Computed values

When BMe3 adsorbed on amorphous SiO2 with 4.1 OH per nm² (coverage 0.69 per nm², intact) is calculated with ωB97M-V//r2SCAN+rVV10 (remark: the same calculation in r2SCAN+rVV10 missed its lab check; one small patch, and a learned potential made the glass; the surface is metastable, as it has a lower form), the electronic adsorption energy ΔE_ads, exothermic negative is -0.63 eV.
When HNEt2 adsorbed on bare Si(100), with buckled dimers (p(2×2)) (coverage 0.85 per nm², intact) is calculated with RPBE-D3//r2SCAN+rVV10 (remark: the same calculation in r2SCAN+rVV10 missed its lab check), the electronic adsorption energy ΔE_ads, exothermic negative is -1.67 eV.
We ran r2SCAN+rVV10 on TaF5 adsorbed on hydroxylated m-HfO2(-111), 2.3 terminal + 2.3 bridging OH nm⁻² (coverage 0.76 per nm², intact) (remark: not checked against measurements; partly dissociated, with a bond stretched by over 18%; distant slab atoms move, so it may depend on the cell's size; counts from the monomer, though the vapour can be largely dimers; a bond of the surface opens) and found that its electronic adsorption energy ΔE_ads, exothermic negative is -3.66 eV.